HfZrCN (P3m1, #156), neutral Hf antisite on the Zr site (Hf_Zr), 36 atoms per supercell, pure elements as reference | SevenNet-0 (machine-learned potential) | defect formation energy: -0.24 eV